Calculated properties

With r²SCAN, of the electrons alone, at long wavelengths, we obtain for CsGaS2-mC16 a birefringence of 0.224 and a refractive index of 1.915.

Calculations on LaO(IO3) (space group Cc) with r²SCAN, of the electrons alone, at long wavelengths yield a birefringence of 0.074 and a refractive index of 2.102.

With r²SCAN, of the electrons alone, at long wavelengths, we obtain for defect chalcopyrite ZnGa2Te4 a birefringence of 0.027 and a refractive index of 3.014.

Calculations on monoclinic SrCaICl3 (space group P21) with r²SCAN, of the electrons alone, at long wavelengths yield a birefringence of 0.037 and a refractive index of 1.803.

With r²SCAN, of the electrons alone, we obtain for LaSBr (space group P21/c) a birefringence of 0.144 and a refractive index of 2.208.

Calculations on monoclinic YNbO4 (space group P2/c) with HSE06, of the electrons alone, at long wavelengths yield a birefringence of 0.079 and a refractive index of 2.068.

With HSE06, of the electrons alone, at long wavelengths, we obtain for K2TiSi3O9 (space group P63/m) a birefringence of 0.067 and a refractive index of 1.685.

With r²SCAN, of the electrons alone, we obtain for trigonal CaCd2Sb2 (space group P-3m1) a birefringence of 0.151 and a refractive index of 3.652.